Computed values

## Sb3Te2Se2 [C2/m], (001) slab, 14.3 Å thin film
GGA-PBEsol results
work function: 4.1 eV

## NiAu5, (100)-oriented film, film thickness ca. 13 Å, Miller indices {100} referred to the underlying tetragonal lattice
GGA-PBEsol results
work function: 5.2 eV

## La2Zn3Al6 [P-62m], (10-10) slab, 13.4 Å thin film
r²SCAN results
work function: 3.7 eV

## Cu7Al3 [C2/m], (110) slab, 14.3 Å thin film
GGA-PBEsol results
remark: doubtful: the cells may differ in a second way, such as a distortion that only some of them made, so their differences needn't come from the stated change
work function: 4.7 eV

## MgSnP, (10-11)-oriented film, around 8 Å in thickness, indices relative to the ordered structure's axes, outermost Sn exchanged for Ge
r²SCAN results
work function: 4.2 eV

## Ta4Ru3Al [P4/mmm], (110) slab, 4.2 Å thin film
r²SCAN results
work function: 4.3 eV

## Ag4Cu, (0001) film, about 11 Å thick ({111} on the underlying cubic axes), with Au for the outermost Ag
r²SCAN results
remark: doubtful
work function: 4.9 eV

## MnGaB [Cmmm], (110) surface, 5.5 Å film
HSE06 results
remark: doubtful: the cells may be in different spin or electronic states, so their differences needn't come from the stated change
work function: 4.5 eV